First-principles data

interstitial Ir in amorphous W4N, inserted into the largest voids, then relaxed, average over sites by r2SCAN (remark: a learned potential made the glass) -> Bader charge of Ir (at rest) -1.20 e, Bader volume of Ir (at rest) 18.5 Å³, magnetic moment of Ir (at rest) 0.0 μB, distance from Ir to its nearest atom (at rest) 2.38 Å
amorphous gallium zinc oxide with an atomic Ga:Zn ratio of 1:1, Zn atom (neighbours O at 1.93, 1.94, 1.95 and 2.05 Å; nearest metal Zn at 2.86 Å; 5.04 Å from the defect) at an O vacancy (charge +1; the missing O was bonded to 2 Ga and 1 Zn; nearest metals Ga at 1.8 Å, Zn at 2.1 Å, Ga at 2.6 Å, Zn at 3.2 Å and Ga at 3.5 Å) by LAK on r²SCAN geometries (remark: a learned potential made the glass; this form is never the stable one in HSE06) -> net s spin on the atom (in its PAW sphere) 0.003 electrons, net p spin on the atom (in its PAW sphere) 0.004 electrons, net d spin on the atom (in its PAW sphere) 0.004 electrons
CCHCHCHC(C)CC* on Mo(321) by rev-vdW-DF2 (remark: this method missed its lab check) -> formation energy (against CH4(g) and H2(g)) 6.86 eV
gas-phase reaction AlCl2(NHEt) → AlCl2 + NHEt by a collision-limit estimate on CCSD(T)//PBE0-D3(BJ) (remark: not checked against measurements) -> log10 of an upper bound on the high-pressure rate constant in s⁻¹ (200 °C) -27.4, log10 of an upper bound on the high-pressure rate constant in s⁻¹ (300 °C) -19.3, log10 of an upper bound on the high-pressure rate constant in s⁻¹ (400 °C) -13.6
reaction Ru(dmpd)2* + H* → Ru(dmpd)* + Hdmpd* on Ru(0001) precovered with 10.1 H per nm², 1.59 nm² cell, Hdmpd: 2,4-dimethyl-1,3-pentadiene, dmpd: 2,4-dimethylpentadienyl by RPBE//rev-vdW-DF2 (remark: the search may have missed a lower arrangement of the layer; the path may rise further; the barrier may be too low, as DFT didn't follow the whole path; a lower path may have been missed; only an estimate, as no saddle converged) -> activation barrier from the separately adsorbed reactants 1.41 eV
gas-phase dissociative ionization e⁻ + Zr(NEtMe)4 → Zr(NEtMe)3 + NEtMe⁺ (rearranged) + 2 e⁻ by PBE0-D3(BJ)//ωB97X-D3(BJ) (remark: not checked against measurements) -> thermochemical threshold energy at 0 K 8.94 eV
H2O2* + Cl* → OOH* + HCl* on Ni(111) by optB88-vdW//rev-vdW-DF2 (remark: the same calculation in rev-vdW-DF2 missed its lab check; only an estimate, as no saddle converged; a reactant or product has no intact minimum) -> activation barrier from the separately adsorbed reactants 0.93 eV
reaction C2H4* → 2 CH2* on N-terminated ε-TaN(10-11) by rev-vdW-DF2 (remark: this method missed its lab check) -> activation barrier from the adsorbed reactant 1.58 eV, energy of the transition state relative to the gas-phase reactant -0.47 eV
Si(111):H with one H per top Si, etch step Cl2(g) → Cl (on a further Si) + Cl (on its neighbour Si), with the surface's Si-Si and Si-Si and Si-H parted (the first reaction of Cl2 near the Si-Si back bond of (*Si)3SiH), simulation cell with a 1.15 nm² cross-section parallel to the surface by RPBE//r²SCAN+rVV10 (remark: not checked against measurements) -> adsorption energy before reaction (negative if bound) 0.15 eV, reaction energy (from the separated reactants to the product) -0.40 eV
WBe12 (I4/mmm, tetragonal), r2SCAN-relaxed structure by HSE06 + Boltzmann transport with a constant relaxation time (remark: the same calculation in r2SCAN missed its lab check on Hall coefficients for a constant mean free path; a component's sign depends on the scattering that is assumed) -> ordinary weak-field Hall coefficient at 295 K (negative if electron-like) (field along a) 3.25 ×10⁻¹⁰ m³/C, ordinary weak-field Hall coefficient at 295 K (negative if electron-like) (field along c) 9.27 ×10⁻¹⁰ m³/C, ordinary weak-field Hall coefficient at 295 K (negative if electron-like) (averaged over directions) 5.25 ×10⁻¹⁰ m³/C
wurtzite-structure AlN with 41.7% of its cation sites occupied by Er, fully relaxed, one Al28Er20N48 SQS, uniform switching through the layered hexagonal (P6_3/mmc) structure by r²SCAN+rVV10 -> mean travel of the anions relative to the cations 1.084 Å, effective charge of an anion over its travel -3.01 e
single Fe atom on freestanding 1H-WS2 monolayer with one S vacancy in the top S layer, at the first-order saddle point of the penetration path by r²SCAN+rVV10 -> height above the sheet's mid-plane -0.26 Å, Bader charge of Fe 0.38 e, Hirshfeld moment of Fe 1.67 μB, net spin moment 2 μB, shortest Fe-W distance 2.20 Å, shortest Fe-S distance 2.25 Å
low-density amorphous structure of InGaZnO4 at 5.24 grams per cubic centimetre, Ga atom (bonded to 4 O at 1.82 to 1.92 Å), undefected host, quenched structure no. 4 by r²SCAN with semicore states (remark: such values missed their lab check; a learned potential made the glass) -> quadrupole coupling C_Q of ⁷¹Ga 23.2 MHz
a-InGaZnO (In:Ga:Zn = 1:4:1), Ga atom (bonded to 5 O; 2.55 Å from the defect) at an O vacancy holding two H (charge +2; as one H on metal and a hydroxyl; the missing O was bonded to 3 Ga; nearest metals Ga at 1.8 Å, Ga at 2.4 Å, Ga at 2.8 Å, Ga at 2.9 Å and Ga at 3.1 Å) by LAK on r²SCAN geometries (remark: such values missed their lab check; a learned potential made the glass) -> quadrupole coupling C_Q of ⁷¹Ga -5.5 MHz
Pt(MeCp)Me3 adsorbed on fluorinated β-Ga2O3(010), with 2.9 terminal F and 8.7 bridging F per nm², 0.73 intact molecules per nm² by r²SCAN+rVV10 (remark: the surface is metastable, as it has a lower form; a bond of the surface opens) -> shortest bond from adsorbate C to surface Ga 2.08 Å, largest change in Pt-C bond length on adsorption 0.142 Å, largest change in C-C bond length on adsorption 0.069 Å, largest change in C-H bond length on adsorption 0.023 Å
free-standing 2H-WSe2 monolayer with Fe at the W site by r²SCAN+rVV10 -> most stable charge with Fermi level in mid gap 0.00 e
a-SiOCN (11 at.% H, Si40O40N18C10H14 supercell), one NH3 molecule, TS, bottleneck of a single cell, ring of 10 Si + 4 C + 6 O, center 1.13 Å from nearest unperturbed host atom, min. contact H–H 1.95 Å by r²SCAN+rVV10 (remark: the glass is a bond-switching model) -> harmonic wavenumber of the guest with the glass held still (7th highest mode) 530 cm-1, harmonic wavenumber of the guest with the glass held still (8th highest mode) 330 cm-1, harmonic wavenumber of the guest with the glass held still (9th highest mode) 290 cm-1, harmonic wavenumber of the guest with the glass held still (10th highest mode) 210 cm-1, harmonic wavenumber of the guest with the glass held still (11th highest mode) 170 cm-1
the gas-phase abstraction Ni(EtCp)2 + OH → Ni(cyclo[C(CHCH3)CHCHCHCH])(EtCp) + H2O by PW6B95-D3(BJ)//ωB97X-D3(BJ) (remark: the same calculation in ωB97M-V missed its lab check on activation energies) -> activation enthalpy at 298 K (from separated reactants, doublet path) -27.1 kJ/mol
F-covered monoclinic HfO2(-111), 18.3 F atoms/nm², ligand transfer F* + BCl3 → Cl* + BFCl2, which hands Cl to a top Hf atom (originally bonded to 5 F and 3 O), simulation cell with a 1.31 nm² cross-section parallel to the surface by RPBE//r²SCAN+rVV10 (remark: not checked against measurements; a surface atom is also pulled from its site; the product has a lower form; the starting site has a lower form; the surface is metastable, as it has a lower form) -> reaction energy (from the separated reactants to the separated products) -0.92 eV, desorption energy of the gaseous product -0.63 eV
conversion of adsorbed ScI2 and adsorbed hydrogen into adsorbed ScI and adsorbed HI on Al/Sc-terminated Al3Sc(111) by optB88-vdW//rev-vdW-DF2 (remark: the same calculation in rev-vdW-DF2 missed its lab check; no saddle, and the path may rise further; the top lies below the separated reactants or products) -> energy of the proposed path's top above the separately adsorbed reactants 2.54 eV
W((CH3)3CN)2(N(CH3)2)2 adsorbed on W(110) by r²SCAN+rVV10//rev-vdW-DF2 (remark: the same calculation in rev-vdW-DF2 missed its lab check) -> adsorption energy (negative if bound) -5.20 eV, formation energy (against W(s), CH4(g), NH3(g) and H2(g)) 6.41 eV
dissociative (e,2e) reaction of gas-phase CHClBr leading to neutral CHBr and the Cl⁺ ion by r²SCAN-D4//ωB97X-D3(BJ) (remark: not checked against measurements; a ground state's spin is unsure) -> thermochemical threshold energy at 0 K 16.82 eV
ferroelectric orthorhombic (Pca2_1) Hf0.5Zr0.5O2(001) sandwiched between CoAl(110) electrodes under short-circuit conditions, 8 cation layers thick, ordered alloy, CsCl-type CoAl strained to match the film, abrupt interfaces, single domain, polarization relative to cubic fluorite by PBEsol with a finer k-mesh on r²SCAN+rVV10 geometries (remark: the same calculation in HSE06 missed its lab check; the electrode is strained by up to 6.9%; sensitive to spin) -> electron barrier (interface that the polarization points away from) 1.17 eV, electron barrier (interface that the polarization points toward) 1.94 eV, hole barrier (interface that the polarization points away from) 2.89 eV, hole barrier (interface that the polarization points toward) 2.12 eV
reaction Ti(N(CH3)2)2Cl* + AlH(CH3)2Cl* → Ti(N(CH3)2)2(CH3)Cl* + AlH(CH3)Cl* on Al-terminated γ-TiAl(110) by rev-vdW-DF2 (remark: a lower path, on which other bonds change too, may exist; the barrier may be far too high, as the path may not begin at the reactant's lowest pose) -> Al-C distance in the transition state (breaking bond) 2.85 Å, Ti-C distance in the transition state (forming bond) 2.23 Å, magnitude of the transition state's imaginary frequency (rigid slab) 173 cm-1, net Bader charge on the adsorbate in the transition state -1.51 e, zero-point correction to the forward barrier 0.06 eV
SiCl3N(CH3)2 on the Ru/Si-terminated CsCl-type RuSi(110) surface by r²SCAN+rVV10//rev-vdW-DF2 (remark: the same calculation in rev-vdW-DF2 missed its lab check) -> adsorption energy (negative if bound) -0.90 eV, formation energy (against CH4(g), NH3(g), SiH4(g), HCl(g) and H2(g)) -1.91 eV
Cu(acac)2 adsorbed on Al-terminated θ-CuAl2(001) precovered with 2.7 CH3CH(CH2)CH3 per nm², 1.83 nm² cell, acac: acetylacetonate by rev-vdW-DF2 (remark: the surface itself rearranges; it may split as it lands; the search may have missed a lower arrangement of the layer) -> longest Cu-O bond length within the adsorbate 2.22 Å
4H-silicon carbide (P63mc, hexagonal), O_{i}–O_{i} center, 4H polytype, charge +1, spin 1/2, about Cs symmetry, nucleus: Si with 4 C at 1.81 to 1.89 Å, 1.81 Å from the atom with the most spin, mean of 2 alike by DD-PBE0 on HSE06 geometries (remark: this charge is never the stable one) -> net spin on the atom (in its Voronoi cell) 0.008 electrons
WSi2 (I4/mmm), randomly placed W vacancies, 3.2 per 100 lattice sites, or 10% of the W sites by r²SCAN on PBEsol geometries -> rough share of the projected density of states at the Fermi level (on W) 75 %, rough share of the projected density of states at the Fermi level (on Si) 25 %
amorphous In-Ga oxide (In:Ga = 1:2), O atom (neighbours Ga at 1.91 Å (which has 4 O), Ga at 1.92 Å (5 O), In at 2.18 Å (6 O); 3.41 Å from the defect) at an O vacancy (charge +2; the missing O was bonded to 4 In; nearest metals In at 2.0 Å, In at 2.2 Å, In at 2.5 Å, Ga at 3.2 Å and In at 3.5 Å) by r2SCAN (remark: not checked against measurements; a learned potential made the glass; includes a lasting rearrangement of the glass; without the cell's charged background, about 0.2 eV higher per unit of positive charge; with the core hole its sign may differ) -> initial-state O 1s binding-energy shift (relative to its element's mean in the defect-free film) 1.07 eV, initial-state O 1s binding-energy shift (relative to the same atom without the defect) 0.46 eV
Ta (Im-3m), r2SCAN structure by r²SCAN + spin-orbit coupling + Boltzmann transport with a constant mean free path (remark: the same calculation in r2SCAN missed its lab check) -> ordinary weak-field Hall coefficient at 295 K (negative if electron-like) 0.941 ×10⁻¹⁰ m³/C
α-AlF3 (R-3c), N on F's site by DD-RSH-CAM (remark: the host's gap may be too wide) -> transition level above valence band (+1/0) 5.92 eV, transition level below conduction band (+1/0) 9.60 eV, transition level above valence band (0/-1) 10.75 eV, transition level below conduction band (0/-1) 4.77 eV, transition level above valence band (-1/-2) 13.31 eV, transition level below conduction band (-1/-2) 2.20 eV
gas-phase reaction AsH2(NH2) → AsH + NH3 by transition-state theory on ωB97M-V//PBE0-D3(BJ) (remark: not checked against measurements; the products need a change of spin) -> log10 of the high-pressure rate constant in s⁻¹ (200 °C) -8.9, log10 of the high-pressure rate constant in s⁻¹ (300 °C) -5.0, log10 of the high-pressure rate constant in s⁻¹ (400 °C) -2.2